Calculated properties

[PBEsol] monoclinic BaSrAg2SbAs [C2/m] (remark: doubtful: it relaxed to a cell whose proportions differ from the given one's by over 8%): E_mix (ref. BaSrAg2Sb2 and BaSrAg2As2, both P-3m1) = 9.360 meV/atom
[AM05] monoclinic Ba2Sr2Ag4SbAs3 [Cm] (remark: doubtful: it includes the strain energy of another functional's geometry): E_mix (ref. BaSrAg2Sb2 and BaSrAg2As2, both P-3m1) = 8.387 meV/atom